DFT (r2SCAN) predicts that the (010) surface of Li5TiP3 (Imm2) has a surface energy σ of 0.49 J m⁻². DFT (r2SCAN) predicts that a (13-3)-oriented Al5 P3 Te3 surface (Cc) has a surface energy σ of 0.66 J m⁻².